Computed values

- spinel Ni2GeO4: r2SCAN meta-GGA maximum site-projected spin moment 1.658 μB; vs expt.: ordered moment = 2.2 μB (cubic, for Ni, 4.2 K)
- In5Ga3Se7S (P3m1), at 1 GPa: r2SCAN+D3(BJ) average volume per atom 26.4 Å3/atom
- Zr2NiSi (Pmmn): r2SCAN meta-GGA density of states within about 0.4 eV of the Fermi energy 0.808 states/eV per atom, E − E(Pmma ordering) -108.3 meV/atom
- CdZnTe2 (R3m), -1% (0001) biaxial strain: vdW-DF-cx+U average volume per atom 30.7 Å3/atom
- LiAlSiGeO6 (P2), +0.5% (010) biaxial strain: PBE0 computed minimum direct band gap 7.190 eV
- NbRu4Al3 (Cmmm): PET-MAD-S 1.6 (machine-learned potential) bulk modulus B0 203 GPa
- MgLa2SnO6 (R-3): r2SCAN meta-GGA average volume per atom 12.9 Å3/atom
- antiperovskite FeCo3N: HSE06 hybrid DFT density of states within about 0.2 eV of the Fermi energy 0.083 states/eV per atom, near-EF spin polarization -22.54 %, maximum site-projected spin moment 3.406 μB
- YZrNO2 (I212121): HSE06 hybrid DFT average volume per atom 13.2 Å3/atom
- Rb2ZnPo2 (Ibam): DFT (PBEsol) hole effective mass (harmonic mean over directions) 0.552 m_0
- Hf2InTe4 (P2/m): r2SCAN meta-GGA density of states within about 0.2 eV of the Fermi energy 0.390 states/eV per atom, arithmetic mean of the Voigt and Reuss shear moduli 17.02 GPa, isotropic Young's modulus in the Voigt–Reuss–Hill (VRH) scheme 42.05 GPa, Poisson's ratio νH in the Hill approximation 0.235, aggregate compressional wave velocity VP 2.674 km s⁻¹, transverse elastic wave velocity in the polycrystal 1.573 km s⁻¹
- Co3Ni3GeSi5 (Pmm2): DFT (PBEsol) density of states within about 0.4 eV of the Fermi energy 0.419 states/eV per atom, near-EF spin polarization -20.26 %, maximum site-projected spin moment 0.468 μB
- CdGaBiTe (R3m): MS-PBEl average volume per atom 34.0 Å3/atom
- Fe3CoMn2 (C2/m), +1.6% (001) biaxial strain: DFT (PBEsol) (remark: doubtful) density of states within about 0.2 eV of the Fermi energy 1.228 states/eV per atom, near-EF spin polarization 2.81 %, maximum site-projected spin moment 1.686 μB, energy difference ΔE with respect to the unstrained lattice 5.835 meV/atom, ⟨σ∥⟩ (tension positive) 5.614 GPa
- Fe4Co6Pd5Pt (P-1): vdW-DF2 (remark: doubtful: the cells may differ in a second way, such as a distortion that only some of them made, so their differences needn't come from the stated change) density of states within about 0.4 eV of the Fermi energy 1.025 states/eV per atom, near-EF spin polarization -68.82 %, maximum site-projected spin moment 2.789 μB
- Sr2YInTe4 (P2/m): mBEEF hole effective mass (harmonic mean over directions) 0.395 m_0
- Zr4SSe6Te (P3m1): r2SCAN+D3(BJ) density of states within about 0.4 eV of the Fermi energy 0.192 states/eV per atom, arithmetic mean of the Voigt and Reuss shear moduli 22.72 GPa, isotropic Young's modulus in the Voigt–Reuss–Hill (VRH) scheme 55.48 GPa, elastic constant C11 109.7 GPa, elastic constant C12 22.21 GPa, elastic constant C13 9.42 GPa
- SrAg2SnS3Se (P2): DFT (PBEsol) average volume per atom 23.8 Å3/atom
- Pt5S8Se2 (P-3m1): rev-vdW-DF2 (remark: doubtful: the gap is so narrow that the bands may be crossed or inverted) computed minimum direct band gap 0.562 eV
- NaCaYF6 (P3): MVS electron effective mass m* 0.62 m_0
- MnAl2Si (P63/mmc): r2SCAN-L (remark: doubtful: it includes the strain energy of another functional's geometry) enthalpy of formation -0.25 eV atom⁻¹
- PtNi2Al3 (P4/mmm): PET-OMat-S (machine-learned potential) average volume per atom 12.9 Å3/atom
- YScGa6 (P4/mmm): r2SCAN meta-GGA average volume per atom 18.0 Å3/atom
- YNi4B (P6/mmm), at 5 GPa: DFT (PBEsol) average volume per atom 11.7 Å3/atom